When the point defect As(i) in β-silicon nitride is calculated with G0W0 from r²SCAN + r²SCAN relaxation energies (remark: a lower state may be missing; a charge may not be stable; an unsure finite-size correction; the carriers may be the host's own; the host's gap may be too narrow; not converged with the cell's size; not checked against measurements), the (3+/2+) thermodynamic transition level above the valence band edge is 0.33 eV.

When the point defect Sr(Mg) in magnesia is calculated with r²SCAN with HSE06 band edges + a polaron self-interaction correction (remark: the host's gap may be too narrow), the (+/0) thermodynamic transition level above the valence band edge is 0.56 eV and the (+/0) thermodynamic transition level below the conduction band edge is 5.97 eV.

When Ru on Hf's site in monoclinic HfO2 (P21/c) (in its lowest form at each charge) is calculated with HSE06 (remark: not checked against measurements), the (+/0) thermodynamic transition level above the valence band edge is 1.78 eV, the ∂(ε(+1/0) − E_VBM)/∂P is 1 meV/GPa and the pressure coefficient of the (+1/0) transition level relative to the conduction band, as depth below the CBM is -1 meV/GPa.

When the point defect Ta(i) in silicon (spin-polarized, total moment 2 μB at charge state +1 and 1 μB at charge state 0) is calculated with DD-r²SCAN (remark: the spin is unsure), the (+/0) thermodynamic transition level above the valence band edge is 0.59 eV and the (+/0) thermodynamic transition level below the conduction band edge is 0.56 eV. When Si (Fd-3m) is measured, the defect level below the conduction band is 0.58 eV (for Ta, donor, interstitial) and the defect level below the conduction band is 0.58 eV (for Ta, donor, probably interstitial).